DFT results

r2SCAN+rVV10 gives the reaction Si2H6(g) → SiH3* + SiH3* (dissociative adsorption; SiH3 goes to the Si adatom and SiH3 to the Si rest atom) at an adatom and the nearest rest atom (bare Si and bare Si) on clean adatom-covered Si(111)-(2×2) surface (slab model with a 1.54 nm² lateral cell) a length of the shorter of the two new Si–Si bonds in the product of 2.35 angstrom and a newly formed Si–Si bond length in the product (longer of two) of 2.35 angstrom.